Simulation summary

HSE06 run on interstitial oxygen near the interface between amorphous Al₂O₃ and the underlying amorphous InGaZnO₄, 0.5 Å inward from interface 2 in amorphous InGaZnO₄, bonded to 1 O + 1 Zn at q = +2 and to 1 Al + 2 In + 1 Zn at q = -2 (remark: one site in one model; a metastable level; this method missed its lab check; includes rebonding) finished: charge transition level above the a-InGaZnO₄ VBM for +1 → 0, at the fixed geometry of the initial charge state = 3.30 eV, reorganization energy in the final charge state, q = +1 → 0 = 1.69 eV, charge transition level above the a-InGaZnO₄ VBM for 0 → +1, at the fixed geometry of the initial charge state = 0.22 eV, reorganization energy in the final charge state, q = 0 → +1 = 1.39 eV, offset ΔQ of the potential energy minima in the configuration coordinate diagram, +1/0 = 8.4 amu^½ Å
HSE06 run on N on O's site near the interface of amorphous SiO2 on amorphous InGaZnO4, 1.3 Å into the amorphous InGaZnO4 from interface 1, at a site bonded to 1 Ga + 2 In (remark: one site in one model; a metastable level; the glass itself may hold the carrier; includes a wider rearrangement of the stack; not converged with the cell's size; this method missed its lab check; includes rebonding) finished: charge transition level above the a-InGaZnO₄ VBM for +2 → +3, at the fixed geometry of the initial charge state = -0.10 eV, reorganization energy in the final charge state, q = +2 → +3 = 1.93 eV, offset ΔQ of the potential energy minima in the configuration coordinate diagram, +3/+2 = 24.0 amu^½ Å